Computed values

We ran transition-state theory with Eckart tunneling on r²SCAN-D4//ωB97X-D3(BJ) on the gas-phase abstraction Ir(MeCp)(chd) + NH2 → Ir(cyclo[C(CH2)CHCHCHCH])(chd) + NH3 (chd: 1,3-cyclohexadiene) (remark: not checked against measurements) and found that its log₁₀ of the second-order rate constant (cm³ molecule⁻¹ s⁻¹) in the infinite-pressure limit at 100 °C is -14.2, its log₁₀ of the second-order rate constant (cm³ molecule⁻¹ s⁻¹) in the infinite-pressure limit at 200 °C is -14.1, its log₁₀ of the second-order rate constant (cm³ molecule⁻¹ s⁻¹) in the infinite-pressure limit at 300 °C is -14.0 and its log₁₀ of the second-order rate constant (cm³ molecule⁻¹ s⁻¹) in the infinite-pressure limit at 400 °C is -13.9.
We ran CCSD(T)//ωB97X-D3(BJ) on the gas-phase dissociative electron attachment e⁻ + OsMe3 → OsMe2⁻ + CH3 (remark: not checked against measurements) and found that its thermochemical threshold at 0 K is 1.38 eV.
We ran transition-state theory with Eckart tunneling on PBE0-D3(BJ)//ωB97X-D3(BJ) on the gas-phase oxidative insertion of Ru(tmm)(CO)2 into N2H4 to form Ru(NH2)2(tmm)(CO)2 (tmm: trimethylenemethane) (remark: the same calculation in ωB97M-V missed its lab check on rates; spin-contaminated; needs a change of spin, so may be far slower; may be far slower at low pressure; the pair may be trapped as a complex) and found that its log10 of the high-pressure-limit rate constant (cm³ molecule⁻¹ s⁻¹) for the singlet pathway at 100 °C is -39.3, its log10 of the high-pressure-limit rate constant (cm³ molecule⁻¹ s⁻¹) for the singlet pathway at 200 °C is -34.0, its log10 of the high-pressure-limit rate constant (cm³ molecule⁻¹ s⁻¹) for the singlet pathway at 300 °C is -30.5 and its log10 of the high-pressure-limit rate constant (cm³ molecule⁻¹ s⁻¹) for the singlet pathway at 400 °C is -28.0.
We ran r²SCAN with semicore states on a Zn atom (bonded to 5 O at 1.95 to 2.12 Å) in a-InGaZnO4 at a low density of 5.24 g/cm³ (sample 7, generated by quenching, no defect introduced) (remark: such values missed their lab check; a learned potential made the glass) and found that its ⁶⁷Zn NMR quadrupolar coupling parameter C_Q is 10.4 MHz.
We ran PBEsol on r²SCAN geometries on the recoil ejection of NH from the surface of rearranged form of amorphous Si3N4 with F and NH (kick along the outward normal to the group NH as a whole, which has 2 N-Si bonds to the surface and whose N lies 0.68 Å below the highest atom, 1.16 nm² cell at 0 K) (remark: not checked against measurements; a learned potential made the glass) and found that its unrelaxed binding energy of NH (cost of removal as a neutral unit, all atoms fixed) is 7.20 eV.
We ran PBE0-D3(BJ) on r²SCAN+rVV10 geometries on one triplet O2 molecule in regular-density glassy SiO2 (structure created by bond switching) (remark: the same calculation in r2SCAN+rVV10 missed its lab check on average over such films; the glass is a bond-switching model; the search can miss sites where the gas takes an electron or reacts) and found that its energy barrier for permeation from the gas phase to the highest saddle point on the most favourable path through the glass, median across 5 simulation cells is 0.63 eV.
When the reaction 27/4 CoSi2(s) + Co(CO)3(NO)(g) → 1/4 Si3N4(s) + 31/4 CoSi(s) + 2 SiO2(s) + 3 SiC(s) is calculated with r²SCAN+rVV10//rev-vdW-DF2 (remark: this method missed its lab check, putting depositions too far uphill), the E_elec(products) − E_elec(reactants) is -17.57 eV, the ΔG at 200 °C with each gas at 1 bar is -15.63 eV, the ΔG at 300 °C with each gas at 1 bar is -15.24 eV and the ΔG at 400 °C with each gas at 1 bar is -14.85 eV.
When the reaction SiH2(OH)-SiH2SiH3 + HF (Si-Si cleavage, aqueous, Si cluster model) (plus 3 explicit H2O, etchant conc. 1 M, proceeding associatively on a path other than the lowest found) is calculated with r²SCAN-D4/SMD//B3LYP-D4 (remark: this method missed its lab check), the effective activation Gibbs energy at 25 °C (maximum rise above the lowest preceding minimum, reactants included) is 78.8 kJ mol⁻¹.
We ran rev-vdW-DF2 on in-plane W_Se + V_Se pair in a suspended 2H-WSe2 monolayer (remark: such values missed their lab check) and found that its (0/1-) level relative to the valence band maximum is 1.38 eV, its (0/1-) level's depth below the conduction band minimum is 0.21 eV and its ε(0/-1) vs. vacuum is -3.93 eV.
When vacant O site near the boundary between non-crystalline Al2O3 and non-crystalline In3GaZn2O8 (1.3 Å into the amorphous Al2O3 from interface 1, total charge +1, reaction: H in the O vacancy → the vacancy + H on a nearby anion) is calculated with HISS + transition-state theory with a kT/h prefactor (remark: one path at one site in one model; an end point may not be fully relaxed; not checked against measurements), the log10 of the ZPE-corrected reverse rate constant in s⁻¹ at 125 °C is 0.3 and the log10 of the ZPE-corrected reverse rate constant in s⁻¹ at 400 °C is 5.7.
When the nearest metal to an H on metal at an O vacancy holding one H (charge -1; with two electrons trapped on metals) in amorphous Ga-Zn oxide (Ga:Zn = 5:1) is calculated with r²SCAN (remark: such values missed their lab check; a learned potential made the glass; most sites are probably less stable than at charge +1), the arithmetic mean of the unsigned ⁷¹Ga quadrupole couplings C_Q (eQV_zz/h) at 4 such gallium sites is 20.3 MHz, the lower end of the range of unsigned ⁷¹Ga quadrupole couplings C_Q at 4 such gallium sites is 13.6 MHz, the highest gallium-71 quadrupolar coupling magnitude C_Q across 4 sites where the atom is gallium is 23.6 MHz and the std. dev. (1σ) of abs(C_Q) for ⁷¹Ga over 4 sites where the atom is Ga is 4.7 MHz.
When the reaction RhCl(PF3)2* + Zn* → Rh(PF3)2* + ZnCl* on the Rh(111) surface is calculated with r²SCAN+rVV10//rev-vdW-DF2 (remark: the same calculation in rev-vdW-DF2 missed its lab check; the saddle is only one stage's, and another may be higher; DFT didn't follow the whole path; the slab's lower magnetic state isn't used; the top lies below the separated reactants or products), the reaction barrier referenced to the separately adsorbed reactants is 0.19 eV.
When SiH2I2 adsorbate on TiN(111) capped with a saturated NH layer in place of the next N layer (undissociated, 1.08 molecules/nm²) is calculated with rev-vdW-DF2 (remark: not checked against measurements; an idealized termination; at best metastable, as a reacted form is lower in r2SCAN+rVV10), the adsorption energy (negative if bound) is -0.43 eV.
We ran r²SCAN on P_Hf in monoclinic hafnium dioxide (P2_1/c, #14) (in the q = -1 charge state) (remark: such values missed their lab check, which had only other elements) and found that its ΔEB(Hf 4f) w.r.t. perfect bulk (initial-state approx., 1 atom, 3.0 Å from defect center) is 0.06 eV, its ΔEB(Hf 4f) w.r.t. perfect bulk (initial-state approx., 1 atom, 3.3 Å from defect center) is -0.08 eV, its ΔEB(Hf 4f) w.r.t. perfect bulk (initial-state approx., 1 atom, 3.4 Å from defect center) is -0.15 eV, its ΔEB(Hf 4f) w.r.t. perfect bulk (initial-state approx., 1 atom, 3.5 Å from defect center) is -0.05 eV and its ΔEB(Hf 4f) w.r.t. perfect bulk (initial-state approx., 1 atom, 3.6 Å from defect center) is -0.33 eV.
When (dimethylamino)trimethylsilane adsorbed on AlN(0001) with every outermost Al atom capped, 75% by NH2 and 25% by NH3 (supercell area of 1.00 nm²) is calculated with transition-state theory on HSE06-D3(BJ)//r²SCAN+rVV10 (remark: not checked against measurements; the polar slab has an unscreened field), the Arrhenius desorption activation energy of the intact molecule at 250 °C is 0.53 eV, the log10 of the first-order rate constant for molecular desorption in s⁻¹ at 150 °C is 11.1, the log10 of the first-order rate constant for molecular desorption in s⁻¹ at 250 °C is 12.3 and the log10 of the first-order rate constant for molecular desorption in s⁻¹ at 350 °C is 13.1.
We ran HSE06 on regular Zn-O bond near the a-HfO2/a-In3GaZn2O8 interface (0.9 Å into the amorphous HfO2 from interface 1, total charge 0, reaction: among the atoms of Zn-O + HF, a step that breaks O-H and Hf-O and forms Zn-O, O-Hf and O-H) (remark: one path at one site in one model; not checked against measurements) and found that its formation energy of the initial state from the neutral site and gas-phase HF is -0.62 eV and its final-state energy relative to the isolated neutral site and gas-phase HF is -1.20 eV.
When the reaction PCl3 → PCl2* + Cl* on bare Si(100) slab with buckled Si–Si dimers in p(2×2) periodicity (supercell area of 1.18 nm²) is calculated with r²SCAN+rVV10, the length of the P-Si bond created by the reaction, measured in the product is 2.30 angstrom and the length of the Cl-Si bond created by the reaction, measured in the product is 2.08 angstrom.
When a near-interface H_i at the GaN(0001)/Al2O3 interface (0.6 Å from interface 1 into the amorphous Al2O3 layer, Ga-polar GaN(0001) in contact with a-Al2O3, +1 charge state bonded to 1 O, -1 charge state bonded to 1 Al) is calculated with HISS (remark: one site in one model; shallow levels aren't counted; its depth differs with its charge), the stable defect charge at EF − EV = 0, with EV that of GaN is 1 e and the stable charge state at the CBM of GaN is -1 e.
When the surface dissociation step SiHCl2* + * → SiHCl* + Cl* on Co/Si-terminated CoSi(100) is calculated with r²SCAN+rVV10//rev-vdW-DF2 (remark: not checked against measurements; the slab's lower magnetic state isn't used), the energy change of the surface reaction, each species adsorbed on its own is 0.16 eV.
When an O atom (bonded to 1 In and 2 Ga; 2.73 Å from the defect) at an O vacancy holding one H (charge -1; as H on metal; the missing O was bonded to 2 In and 2 Ga; nearest metals Ga at 2.0 Å, In at 2.2 Å, In at 2.4 Å, Ga at 2.5 Å and Ga at 3.3 Å) in amorphous In-Ga oxide (In:Ga = 3:1) is calculated with HSE06 on r²SCAN geometries (remark: such values missed their lab check; a learned potential made the glass; it may ionize in a larger cell; metals trap two of the electrons, and in HSE06 such forms are almost never as stable as charge +1; includes a lasting rearrangement of the glass), the ¹⁷O quadrupole coupling C_Q (eQV_zz/h) is 4.23 MHz.
When the reaction Ru(EtCp)2 → C14H17Ru* + H* (by C-H scission; Ru(EtCp)2 = bis(ethylcyclopentadienyl)ruthenium) at a full inhibitor layer of diethyl sulfide (bound by Et2S → C4H9S* + ½ H2; 2.7 per nm²), less one molecule per cell, on pristine Cu(111) (supercell area of 1.48 nm²) is calculated with r²SCAN+rVV10 (remark: the inhibitors move aside, over an unknown barrier), the d(C–H) of the reacting pair at the TS is 1.73 angstrom, the d(H–Cu) of the reacting pair at the TS is 1.61 angstrom and the d(C–Cu) of the reacting pair at the TS is 2.01 angstrom.
We ran DLPNO-CCSD(T)/CBS//B3LYP-D4 plus ωB97M-V/SMD solvation on the aqueous reaction NH2OH + Ge(OH)3(OSiH3) → Ge(OH)3(ONH2) + SiH3(OH) (undissociated molecules at 1 mol/L in pure water, no explicit solvent) (remark: checked against only a few measurements) and found that its Gibbs free energy of reaction at 25 °C is 14.0 kJ mol⁻¹.
When a free-standing [10-10] nanowire (d = 1.2 nm) of MoP (molybdenum monophosphide) (P-6m2, #187) (longitudinal transport at 300 K, one 44-atom Mo22P22 unit per period, from projections onto atom-centered spheres) is calculated with r²SCAN (remark: magnetic here, unlike the bulk, perhaps spuriously; functionals differ widely on its moments; the k-mesh may miscount a channel), the G_undercoordinated/G_total (ballistic) is 66.0 %.
When a surface Co atom (bonded to 7 Si, and to Zr of the adsorbate; 0.6 Å below the adsorbate-free surface's top heavy atom; one of 3 alike) beside intact adsorbed Zr(NMe2)4 on clean CoSi2(111) surface with Si–Co–Si trilayer termination (coverage 0.91 × 10¹⁴ cm⁻²) is calculated with r²SCAN+rVV10, the Co-Si bond length (min) is 2.26 angstrom, the distance from Co to its farthest bonded Si neighbor is 2.33 angstrom and the Co(surface)-Zr(adsorbate) bond distance is 3.26 angstrom.
We ran r²SCAN on an O atom (neighbours Ga at 1.85 Å (which has 4 O), Zn at 1.99 Å (4 O), In at 2.20 Å (5 O), In at 2.54 Å (4 O); 3.18 Å from the defect) at an O vacancy (charge +1; the missing O was bonded to 2 In and 2 Zn; nearest metals In at 1.9 Å, Zn at 2.2 Å, In at 2.3 Å, Zn at 2.6 Å and In at 3.4 Å) in amorphous In-Ga-Zn oxide (In:Ga:Zn = 4:2:3) (remark: not checked against measurements; a learned potential made the glass; this form is never the stable one in HSE06) and found that its A_iso(¹⁷O) is -89.0 MHz, its smallest-magnitude principal value of the ¹⁷O hyperfine tensor is -74.0 MHz, its principal value of A(¹⁷O) with the second-largest magnitude is -75.0 MHz and its ¹⁷O hyperfine coupling Azz (largest-magnitude principal value) is -118 MHz.
When the reaction Si-Si + H2O → Si-OH + H-Si of one molecule with one Si-Si bond in amorphous hydrogenated silicon carbide (a-SiC:H) containing 42 at.% hydrogen (Si40C44H60 model) (at one 2.49 Å bond picked for a low product, with the attacked Si bonded to 1 H, 2 C and 1 Si, and the leaving Si to 3 C and 1 Si at angles of 98°, 107° and 135° to the bond) is calculated with rev-vdW-DF2 on r²SCAN+rVV10 geometries (remark: not checked against measurements; the glass is a bond-switching model), the energy of the pre-reaction complex relative to the gas-phase molecule and the bare glass is -0.16 eV.
We ran LAK ΔSCF on r²SCAN geometries on an In atom (neighbours O at 2.04, 2.07, 2.12, 2.17 and 2.18 Å; nearest metal Zn at 2.98 Å; 2.54 Å from the defect) at interstitial H (charge +1; as a hydroxyl; nearest metals Ga at 2.5 Å, In at 2.5 Å, In at 2.5 Å, Zn at 2.7 Å and In at 3.3 Å) in amorphous In-Ga-Zn oxide (In:Ga:Zn = 4:1:1) (remark: not checked against measurements; a learned potential made the glass; without the cell's charged background, about 0.2 eV higher per unit of positive charge) and found that its In 3d core-level shift (CLS) from the mean In binding energy in the pristine film is 0.29 eV.
We ran r²SCAN-D4//PBE0-D3(BJ) on the gas-phase reaction SiCl3(OtBu) → SiCl3 + OtBu (remark: not checked against measurements) and found that its reaction enthalpy for bond cleavage at 298 K is 459.4 kJ mol⁻¹.
When the reaction Mo(cht)(CO)3 → Mo(cht)(CO)2* + CO (Mo(cht)(CO)3 = tricarbonyl(cycloheptatriene)molybdenum) at a full inhibitor layer of (dimethylamino)trimethylsilane (bound by SiMe3(NMe2) + H* → SiC3H9* + C2H7N; 2.7 per nm²) on amorphous Al2O3 surface with an OH density of 7.2 nm⁻² (supercell area 1.11 nm², p_gas = 10 Pa) is calculated with transition-state theory on r²SCAN+rVV10 (remark: not checked against measurements; a spectator ligand has slipped on or left its metal; one patch of a glass that a learned potential made; the slab has a lower form; with estimated vibrations), the Arrhenius activation energy of the reaction from the adsorbed state at 250 °C is 2.35 eV, the log10 of the prefactor of the reaction from the adsorbed state in s⁻¹ at 250 °C is 11.8, the lg(k/s⁻¹) for the reaction starting from the adsorbed state, 250 °C is -10.9, the log10(k_rev/s⁻¹) at 250 °C is 8.4 and the log10 of the fraction of impinging molecules that react at 250 °C is -21.9.
When GaH2⁺ formation from gas-phase GaH2Br (e⁻ + GaH2Br → GaH2⁺ + Br + 2e⁻) is calculated with PBE0-D3(BJ)//ωB97X-D3(BJ) (remark: not checked against measurements), the thermochemical threshold at 0 K is 10.99 eV.
When the reaction Ru(tmm)(CO)3* + O* → Ru(tmm)(CO)2* + CO2* on Ru(10-15) (tmm: trimethylenemethane) is calculated with RPBE//rev-vdW-DF2 (remark: the path may rise further; only an estimate, as no saddle converged), the reaction barrier referenced to the separately adsorbed reactants is 1.41 eV.
We ran one-shot HSE06 on r²SCAN+rVV10 orbitals and geometries on a free-standing (001) film of 6 cation layers cut from tetragonal (P42/nmc) Hf0.5Zr0.5O2 (indexed on a 3.6 × 3.6 × 5.2 Å cell, Hf and Zr in alternate planes, with 2 NH3 taken up on each face per 26 Å² cell) (remark: not checked against measurements; it may have no barrier to the lower form; sensitive to the arrangement of H; only metastable; the k-mesh can miss a band edge) and found that its E_vac − E_VBM averaged over both surfaces is 5.14 eV.